Simulation summary

tetragonal LaC2 (I4/mmm), (001) surface, 16.3 Å film by DFT (LDA) -> average DOS within approximately ±0.2 eV of the Fermi level 0.332 states/eV per atom